[HISS] NbAg2 (space group Immm), on the lattice of NbPt2: calculated electronic band gap = 0.00 eV
[HSE06+D3(BJ)] Bi2OSe2 (space group P4/nmm), at 2 GPa: calculated electronic band gap = 1.11 eV